bixbyite In2O3, S_O defect, total magnetic moment 0 μB for q = +6 and 1 μB for q = +5
functional: r2SCAN
remark: it has rearranged away from the named sites; the same atoms are lower as another defect; one charge is never the lowest (negative U); an unsure charge correction; from an extrapolated curve; such values missed their lab check
Franck–Condon relaxation energy in charge state +6 after a vertical transition from charge state +5: 2.82 eV
Franck–Condon relaxation energy in charge state +5 after a vertical transition from charge state +6: 2.03 eV